Calculated properties

Calculations on GeTa$_2$C$_2$Sn (P3m1, No. 156) with DFT-PBE yield a volume of 17 A^3/atom.
Calculations on TiCo$_6$Ge$_6$ (P6/mmm, No. 191) (ε$_{biax}$ = -1% in the (11$\bar{2}$0) plane) with DFT (LDA) yield a DOS within ~0.4 eV of E$_F$ of 0.788 states/eV per atom.
With WC, we obtain for an ultrathin sheet of manganese(II) chloride (same cell size and shape as MgCl$_2$) a m$_h$* (harmonic average over directions) of 1.055 m0 and a largest on-site spin moment of 4.615 μ_B.
Calculations on Sn$_4$PbGe$_3$ (P3m1, No. 156) with SevenNet-l3i5 (machine-learned potential) yield a c$_{44}$ of 9.08 GPa.
Calculations on InBNP (P3m1, No. 156) with DFT-PBE yield a density of 5.016 g/cc, a nearest-neighbor distance averaged over all atoms of 1.828 angstrom, a lattice constant a of 3.375 angstrom, a cell parameter along the c axis of 5.725 angstrom and an average nearest-neighbor distance at the 3-coordinate In site of 2.159 angstrom.
Calculations on cobalt monoboride (Pnma, No. 62) (uniaxial strain ε = -2.4% along [010]) with DFT-PBE (remark: doubtful) yield a DOS within ~0.2 eV of E$_F$ of 0.272 states/eV per atom.
With DFT-PBEsol, we obtain for Ag$_2$In$_2$Sn (Cm, No. 8) (ε$_{biax}$ = -1% in the (100) plane) a DOS within ~0.2 eV of E$_F$ of 0.354 states/eV per atom, an E$_{strain}$ of 0.641 meV atom⁻¹ and an average in-plane stress (tensile positive) of -0.392 GPa.
Calculations on ordered Cd$_{0.5}$Zn$_{0.5}$Te (Cm, No. 8) (ε$_{biax}$ = -3% in the (001) plane) with GLLB-SC yield a m$_h$* (harmonic average over directions) of 0.271 m0.
With DFT-HSE06, we obtain for neodymium monoselenide (Fm$\bar{3}$m, No. 225) (same cell size and shape as NdTe) a magnetic moment of 1.8 μ_B/atom.
Calculations on aluminum niobate (P$\bar{4}$m2, No. 115) (at a pressure of 12 GPa) with DFT-PBEsol (remark: doubtful) yield a m$_h$* (harmonic average over directions) of 1.075 m0.
With DFT-PBE, we obtain for Ga$_2$AlBAs$_4$ (Pm, No. 6) a formation enthalpy of -0.2 eV per atom.
With DFT (LDA), we obtain for Mg$_3$Cu$_3$As$_4$ (P$\bar{4}$3m, No. 215) a DOS within ~0.2 eV of E$_F$ of 0.462 states/eV per atom.